Calculated properties

HSE06 predicts that a (010)-oriented FeRhS$_{4}$ surface (P2$_{1}$/c, #14) (t$_{film}$ = 8.2 Å) has an electron work function of 4.69 eV.

r²SCAN gives the (11-20) rhombohedral Sr2AgO2Br surface (R-3m) (8.0 Å thick layer) a γ$_{surf}$ of 0.66 J m-2.

rev-vdW-DF2 gives CaIn$_{2}$Ni$_{2}$ (C2/m, #12) a calculated bandgap energy of 0.00 eV.

PET-OMat-S (machine-learned potential) predicts that a sheet of HfS$_{2}$Se$_{2}$V (Pm, #6) (layer number N = 1) (remark: doubtful: it includes the strain energy of another functional's geometry) has a formation energy from the elements of -1.06 eV per atom.